* α-cristobalite SiO2(101) surface with a single-silanol density of 4.9 nm⁻², reaction O-Sc(C5H5)2* + O3 → O-Sc(C5H5)(C5H5O3)* (oxidant's insertion; following O-H* + ScCp3 → O-Sc(C5H5)2* + CpH; the grafted Sc is bonded to one O and one OH of the surface), in-plane supercell area 1.63 nm²: transition-state theory on HSE06-D3(BJ)//r2SCAN+rVV10 (remark: not checked against measurements; one determinant describes ozone poorly) log₁₀ of the rate of crossing the barrier from the gas, per free site, in s⁻¹, at p = 1 Torr and T = 100 °C 1.0, log₁₀ of the rate of crossing the barrier from the gas, per free site, in s⁻¹, at p = 1 Torr and T = 200 °C 1.0, log₁₀ of the rate of crossing the barrier from the gas, per free site, in s⁻¹, at p = 1 Torr and T = 300 °C 1.0, log₁₀ of the rate of crossing the barrier from the gas, per free site, in s⁻¹, at p = 1 Torr and T = 400 °C 1.1
* Ge(111) with a monolayer of H (one on each outermost Ge atom), etch step (*Ge)Ge(OH)3 + H2O(g) → *GeH + Ge(OH)4(g) (H2O breaking the last Ge-Ge back bond), A_cell = 1.25 nm²: transition-state theory on HSE06-D3(BJ)//r2SCAN+rVV10 with a ωB97M-V cluster correction (remark: r2SCAN+rVV10 missed its lab check on barriers) base-10 logarithm of the reaction rate in s⁻¹ per unoccupied site, starting from the gaseous reactant at 1 Torr and 25 °C -23.6, base-10 logarithm of the reaction rate in s⁻¹ per unoccupied site, starting from the gaseous reactant at 1 Torr and 250 °C -12.7, base-10 logarithm of the reaction rate in s⁻¹ per unoccupied site, starting from the gaseous reactant at 1 Torr and 600 °C -6.8, log₁₀ of the surface reaction rate constant k (s⁻¹) from the adsorbed state at 25 °C -19.9, log₁₀ of the surface reaction rate constant k (s⁻¹) from the adsorbed state at 250 °C -6.1, log₁₀ of the surface reaction rate constant k (s⁻¹) from the adsorbed state at 600 °C 1.2
* adsorbate-free GaSb(110), etch step CH2F2(g) → CH2F (on 1 Sb) + F (on 1 Ga) (CH2F2 breaking its C-F bond), A_cell = 1.58 nm²: transition-state theory on RPBE//r2SCAN+rVV10 (remark: not checked against measurements) base-10 logarithm of the reaction rate in s⁻¹ per unoccupied site, starting from the gaseous reactant at 1 Torr and 25 °C -17.9, base-10 logarithm of the reaction rate in s⁻¹ per unoccupied site, starting from the gaseous reactant at 1 Torr and 250 °C -9.4, base-10 logarithm of the reaction rate in s⁻¹ per unoccupied site, starting from the gaseous reactant at 1 Torr and 600 °C -4.6
* ZrF4(-111) in the β phase, ligand transfer F* + B(CH3)3 → CH3* + BF(CH3)2, which hands CH3 to a top Zr atom (originally bonded to 6 F), 1.80 nm² slab cell: transition-state theory on ωB97M-V//r2SCAN+rVV10 (remark: r2SCAN+rVV10 missed its lab check on barriers; a lower path may exist; the products lie above the transition state) log10 of the rate per vacant site in s⁻¹ for barrier crossing from the gas phase, 1 Torr and 150 °C -8.7, log10 of the rate per vacant site in s⁻¹ for barrier crossing from the gas phase, 1 Torr and 250 °C -7.0, log10 of the rate per vacant site in s⁻¹ for barrier crossing from the gas phase, 1 Torr and 350 °C -5.9, log10 k (k in s⁻¹) at 150 °C, starting from the adsorbed state -1.2, log10 k (k in s⁻¹) at 250 °C, starting from the adsorbed state 1.0, log10 k (k in s⁻¹) at 350 °C, starting from the adsorbed state 2.5